DFT results

When Sn2CuPd4Y [R-3m, #166] is calculated with DFT-r2SCAN, the unscreened plasma energy of free electrons is 5.24 eV, the least unscreened plasma energy over polarisations is 3.75 eV, the lowest plasmon is 12.80 eV, the plasmonic quality −ε1/ε2 at 633 nm is 0.58, the sunlight absorbed by an opaque piece is 38 % and the daylight through a 10 nm film is 42 %.
When AgMg2BaSi [I4mm, #107] is calculated with DFT-r2SCAN, the resistivity times mean free path along worst axis is 20.0 ×10⁻¹⁶ Ω m².
When laurionite-type barium hydroxide iodide is calculated with r2SCAN shifted to the HSE06 gap+SOC, the refractive index at 589 nm (along a) is 1.91, the refractive index at 589 nm (along b) is 1.94 and the refractive index at 589 nm (along c) is 1.90.
We ran r2SCAN+rVV10 on C34H42Cl2N2 [P-1] and found that its elastic constant (C44) is 7.2 GPa, its elastic constant (C55) is 4.3 GPa, its elastic constant (C66) is 6.8 GPa, its elastic constant (C14) is 1.3 GPa, its elastic constant (C15) is 2.3 GPa and its elastic constant (C16) is 0.4 GPa.
When BiZr2Ca2Sb [P4mm, #99] is calculated with r2SCAN+rVV10, the states at Fermi level with spin-orbit coupling is 0.27 per eV per atom.
When SnKIO6 [P312, #149] is calculated with DFT-HSE06, the computed least direct gap is 4.32 eV, the computed band gap with spin-orbit coupling is 4.23 eV and the computed least direct gap with spin-orbit coupling is 4.33 eV.
When Zn2Ni2Ca3As4 [P-3m1, #164] is calculated with DFT-r2SCAN, the spin polarisation of current is -12 %.
We ran DFT-HSE06 on RuSc2Na3O6 [C2/m, #12] and found that its computed least direct gap is 2.17 eV.
When Y3Sr4F17 [P1, #1] is calculated with DFT-r2SCAN, the formation energy is -4.39 eV per atom.
When SrTa2O11P2 [R-3m, #166] is calculated with DFT-r2SCAN, the hole mass (in the ab plane) is 2.5 m_e and the hole mass (along c) is 2.3 m_e.
When BiAg5F8 [I-4, #82] is calculated with DFT-r2SCAN, the computed least direct gap slope with log volume is -0.58 eV and the hydrostatic bulk modulus is 60.8 GPa.
When ZnGa2SiAs4 [I-42m] is calculated with DFT-r2SCAN, the bulk over shear modulus is 1.55, the longitudinal sound speed is 5.27 km/s, the transverse sound speed is 3.10 km/s, the mean sound speed is 3.44 km/s, the Debye temperature is 365 K and the minimum lattice thermal conductivity is 0.81 W/(m K).
We ran DFT-r2SCAN on Mo3W [P4/mmm, #123] and found that its unscreened plasma energy of free electrons is 7.42 eV, its least unscreened plasma energy over polarisations is 7.32 eV, its lowest plasmon is 10.90 eV, its sunlight absorbed by an opaque piece is 35 %, its daylight through a 10 nm film is 15 % and its width of hyperbolic range is 0.00 eV.
We ran DFT-r2SCAN on GaAuBa3 [Fmmm, #69] and found that its colour CIELAB (L*) is 75, its colour CIELAB (a*) is -2, its colour CIELAB (b*) is 4 and its colour CIELAB (C*) is 4.
We ran r2SCAN+rVV10 on Rb3CsBr4 [Cmmm, #65] and found that its bulk modulus is 15 GPa.
When InZn3Ba2 [Fmmm, #69] is calculated with DFT-r2SCAN, the interband ε2 (0.5 eV) is 61, the interband ε2 (0.75 eV) is 40, the interband ε2 (1 eV) is 32, the interband ε2 (1.25 eV) is 23, the interband ε2 (1.5 eV) is 14 and the interband ε2 (2 eV) is 6.0.
We ran DFT-r2SCAN on Y2CaS4 [Cmcm, #63] and found that its electron mass (along a) is 0.31 m_e, its electron mass (along b) is 0.85 m_e and its electron mass (along c) is 1.8 m_e.
When Sn2Pt5Rh [Pbam, #55] is calculated with DFT-r2SCAN, the colour CIELAB (L*) is 84, the colour CIELAB (a*) is -1, the colour CIELAB (b*) is 3 and the colour CIELAB (C*) is 3.
We ran DFT-r2SCAN on In3PdLa6 [P2_1/m, #11] and found that its mean Bader basin volume (La) is 27.3 Å³, its mean Bader basin volume (Pd) is 32.1 Å³ and its mean Bader basin volume (In) is 36.7 Å³.
When Np2NaF8 [P-1, #2] is calculated with r2SCAN+U, the volume is 14.1 Å³ per atom.
When Zr [R-3m] is calculated with DFT-r2SCAN, the permittivity at 633 nm (ε1) is -2.1 and the permittivity at 633 nm (ε2) is 24.
We ran DFT-r2SCAN on La2Au2Zn3 [C2/m] and found that its field gradient Vzz (La) is 7.11 ×10²¹ V/m², its field gradient's asymmetry (La) is 0.06, its quadrupole coupling size (La) is 35.4 MHz and its highest NQR line (La) is 7.59 MHz.
We ran DFT-r2SCAN on ZnNi2Ge [P4/mmm, #123] and found that its unscreened plasma energy of free electrons is 6.63 eV, its least unscreened plasma energy over polarisations is 6.27 eV, its lowest plasmon is 18.53 eV, its plasmonic quality −ε1/ε2 at 633 nm is 0.35, its sunlight absorbed by an opaque piece is 40 % and its daylight through a 10 nm film is 40 %.
When NpAl2 [Fd-3m] is calculated with DFT-r2SCAN, the absorption of a small sphere in water (400 to 700 nm) is 13 μm²/μm³ and the absorption of a small sphere in water (700 to 1350 nm) is 3.6 μm²/μm³.
When Al4Ga2CuLa [P4/mmm, #123] is calculated with DFT-r2SCAN, the bulk modulus is 88 GPa.
We ran r2SCAN+U on Zn2Mn(PO4)2 [P21/c] and found that its bulk modulus is 79 GPa.
When PtRh5Sc6 [Cmmm, #65] is calculated with DFT-r2SCAN, the electrons per atom (filled shells, Sc 3d) is 1.8, the band centre from the Fermi level (filled shells, Sc 3d) is -2.85 eV, the electrons per atom (filled shells, Rh 4d) is 8.4, the band centre from the Fermi level (filled shells, Rh 4d) is -2.97 eV, the electrons per atom (filled shells, Pt 5d) is 9.0 and the band centre from the Fermi level (filled shells, Pt 5d) is -4.22 eV.
When Al4NiDy [Cmcm, #63] is calculated with DFT-r2SCAN, the reflectance (450 nm) is 58 %, the reflectance (550 nm) is 57 %, the reflectance (633 nm) is 56 % and the reflectance (650 nm) is 56 %.
When UHSBr [R3m, #160] is calculated with DFT-HSE06, the computed least direct gap is 2.70 eV.
When ScMnN2 [C2/m, #12] is calculated with DFT-r2SCAN, the mean spins with what they induce (Mn) is 3.81 μB.
We ran DFT-HSE06 on MnMgCa2Se4 [P2/m, #10] and found that its computed least direct gap is 2.98 eV.
When AlScY2 [P4/mmm, #123] is calculated with DFT-r2SCAN, the formation energy is -0.20 eV per atom.